DFT results

The reaction SiH2CH3* + H* → SiH2* + CH4(g) (elimination from an adsorbed fragment; the group's CH3 leaves with the other site's H) at the two atoms of one dimer (Si-SiH2CH3 and Si-H) on H-terminated Si(001)-(2×1) except at the reaction site (2.36 nm² supercell) was studied in r2SCAN+rVV10, where its zero-point correction to the activation barrier equals -0.06 eV.
The etch step (*O)3Si(NH2) + HCl(g) → (*O)3SiCl + NH3(g) (HCl replacing NH2) on α-cristobalite SiO2(101) surface with 4.9 single silanols/nm² (cell area 1.63 nm²) was studied in r2SCAN+rVV10 (remark: the saddle covers only a later part of the step), where its zero-point correction to the activation barrier (from the start of the path) equals -0.01 eV and its zero-point correction to the transition-state energy (relative to the separated reactants) equals 0.16 eV.
Within r2SCAN+rVV10, the etch step (*Si)2(*SiF)GeF + HF(g) → (*Si)2GeF2 + *SiHF (HF breaking the Ge-Si dimer bond) on Si0.5Ge0.5(100)-(2×1), with one F on each dimer atom (at a site where one Ge atom starts bonded to F at 1.74, Si at 2.40, Si at 2.41, Si at 2.46 Å, 1.22 nm² cell) (remark: one random arrangement of the alloy) is found to have a zero-point correction to the activation barrier (from the adsorbed state) of -0.09 eV, a zero-point correction to the transition-state energy (relative to the separated reactants) of -0.01 eV, a zero-point correction to the adsorption energy before reaction of 0.08 eV and a zero-point correction to the reaction energy (from the separated reactants to the product) of 0.02 eV.
The reaction SiCl3CH3(g) → SiCl2CH3* + Cl* (dissociative adsorption) at two neighbouring top atoms (bare Si and bare Si) on 4H-SiC(0001) that is otherwise covered with H (0.98 nm² supercell) was studied in r2SCAN+rVV10 (remark: a structure isn't fully relaxed), where its zero-point correction to the activation barrier (from the adsorbed state) equals 0.00 eV.
Within r2SCAN+rVV10, the etch step CHF3(g) → CHF2 (on 1 Hf and 1 O) + F (on 2 Hf) (CHF3 breaking its C-F bond) on clean (001) facet of m-HfO2 (1.06 nm² supercell) (remark: the surface is metastable, as it has a lower form) is found to have a zero-point correction to the activation barrier (from the adsorbed state) of -0.17 eV, a zero-point correction to the transition-state energy (relative to the separated reactants) of -0.15 eV, a zero-point correction to the adsorption energy before reaction of 0.03 eV and a zero-point correction to the reaction energy (from the separated reactants to the product) of 0.03 eV.